{"formula": "NiCo2", "sg": "C2/m", "xc": "r²SCAN", "electrons per atom (filled shells, Co 3d)": 7.7, "band centre from the Fermi level (filled shells, Co 3d) [eV]": -2.99, "electrons per atom (filled shells, Ni 3d)": 8.8, "band centre from the Fermi level (filled shells, Ni 3d) [eV]": -2.38}
{"formula": "Ga3TcMg2", "sg": "R-3m", "xc": "r²SCAN", "nearest neighbours (Tc–Ga) [Å]": 2.57, "nearest neighbours (Mg–Ga) [Å]": 2.93}
{"formula": "C12H8CuI2N2O4", "sg": "P21/c", "xc": "r²SCAN+rVV10", "magnetic moment [μB per atom]": 0.00}
{"formula": "Ni2Hf6N", "sg": "C2/m", "xc": "r²SCAN", "mean Bader basin volume (Hf) [Å³]": 17.1, "mean Bader basin volume (Ni) [Å³]": 20.4, "mean Bader basin volume (N) [Å³]": 11.8}